Calculated properties

With BEEF-vdW, we obtain for BaAuIn3 (I4mm) a density of states within about 0.4 eV of the Fermi level of 0.431 states/eV per atom.

Calculations on cobalt nickel silicide (Co3NiSi8) (C2/m) with TM yield a density of states within about 0.4 eV of the Fermi level of 0.273 states/eV per atom.

With HSE06, we obtain for Pb2ZrNbO6 (R3m) a density of states within about 0.4 eV of the Fermi level of 0.335 states/eV per atom.

With OFR2, we obtain for AlB2-type BaGa2 a density of states within about 0.4 eV of the Fermi level of 0.563 states/eV per atom.

Calculations on a substitutional La impurity at the Sr site (LaSr) in intermetallic Sr2MgAg (Fm-3m) (1 out of 16) with HSEsol yield a density of states within about 0.4 eV of the Fermi level of 0.703 states/eV per atom.

Calculations on a substitutional Cu impurity at the Au site (CuAu) in intermetallic Sc3PtAu2In3 (P31m) (1 out of 6) with PBEsol yield a density of states within about 0.4 eV of the Fermi level of 0.484 states/eV per atom.

Calculations on a neutral O vacancy in Sr2TiGaO6 (Fm-3m) (30-atom cell) with HSE12s (remark: doubtful: the average over energy may be far from the value at the Fermi level itself, and can even change the other way) yield a density of states within about 0.4 eV of the Fermi level of 0.281 states/eV per atom.

Calculations on Y2SiS (I41/amd) with LDA yield a density of states within about 0.4 eV of the Fermi level of 0.267 states/eV per atom.

Calculations on Ni substituting for Cu in TiCu2Al (Fm-3m) (1 in 16) with r2SCAN+rVV10 yield a density of states within about 0.4 eV of the Fermi level of 0.386 states/eV per atom.

Calculations on intermetallic MnPt4Zn3 (Pmmm) with LDA yield a density of states within about 0.4 eV of the Fermi level of 0.306 states/eV per atom, a spin polarisation near the Fermi level of -1.62 % and a largest spin moment on one atom of 3.686 μB.

Calculations on a substitutional W impurity at the Ba site (WBa) in trigonal BaSi2 (P-3m1) (1 out of 9) with rVV10 yield a density of states within about 0.4 eV of the Fermi level of 0.475 states/eV per atom.

Calculations on a neutral vacancy on the N sublattice (VN) in TiNb3CN3 (Pm-3m) (32-atom supercell) with HSE06 yield a density of states within about 0.4 eV of the Fermi level of 0.350 states/eV per atom.

Calculations on MoSi7C8 (I-4m2) with LDA yield a density of states within about 0.4 eV of the Fermi level of 0.266 states/eV per atom and a largest spin moment on one atom of 0.000 μB.

Calculations on Sc3Te4 (Cmmm) with PBEsol yield a density of states within about 0.4 eV of the Fermi level of 0.377 states/eV per atom.

Calculations on a neutral Nb vacancy (site 2 of 4) in Nb6WIr (Amm2) (32-atom cell) with r2SCAN+SOC yield a density of states within about 0.4 eV of the Fermi level of 0.695 states/eV per atom.

With vdW-DF3-opt1, we obtain for a substitutional Hf impurity at the Ti site (HfTi) (15-fold site) in intermetallic Ti5Sn3 (P63/mcm) (1 out of 20) a density of states within about 0.4 eV of the Fermi level of 0.946 states/eV per atom.

Calculations on a substitutional Li impurity at the Cu site (LiCu) in intermetallic Rh4CuAl3 (Pmmm) (1 out of 4) with r2SCAN+rVV10 yield a density of states within about 0.4 eV of the Fermi level of 0.360 states/eV per atom.

Calculations on a substitutional Fe impurity at the Mo site (FeMo) in intermetallic Ta2MoPd (P4/mmm) (1 out of 8) with PBEsol yield a density of states within about 0.4 eV of the Fermi level of 0.841 states/eV per atom, a spin polarisation near the Fermi level of 3.93 %, a net spin moment of the cell of 1.314 μB and a largest spin moment on one atom of 1.508 μB.

Calculations on copper aluminum nickel oxide (Cu8Al15NiO32) (R-3m) with r²SCAN yield a density of states within about 0.4 eV of the Fermi level of 0.247 states/eV per atom, a spin polarisation near the Fermi level of -97.68 % and a largest spin moment on one atom of 0.683 μB.

With r²SCAN, we obtain for a neutral vacancy on the Sc sublattice (VSc) (6-fold site) in Sc5CSe4 (I4/m) (30-atom supercell) a density of states within about 0.4 eV of the Fermi level of 0.427 states/eV per atom.

With HSE06, we obtain for Cd substituting for Ag in PtAgBi6 (R-3) (1 in 4) (remark: doubtful) a density of states within about 0.4 eV of the Fermi level of 0.399 states/eV per atom.

With HSE06, we obtain for a substitutional Cu impurity at the Ag site (CuAg) (next to 5 Ag, 4 Au and 3 In) in intermetallic Au2Ag3In2 (C2/m) (1 out of 12) a density of states within about 0.4 eV of the Fermi level of 0.222 states/eV per atom.

With HSE06, we obtain for intermetallic Zr4MoGa3 (I4/mcm) a density of states within about 0.4 eV of the Fermi level of 0.725 states/eV per atom.

With rVV10, we obtain for a substitutional Ga impurity at the Mn site (GaMn) in yttrium copper manganese telluride (YCuMnTe3) (Cmcm) (1 out of 6) a density of states within about 0.4 eV of the Fermi level of 0.301 states/eV per atom, a spin polarisation near the Fermi level of 19.89 %, a net spin moment of the cell of 23.57 μB and a largest spin moment on one atom of 4.093 μB.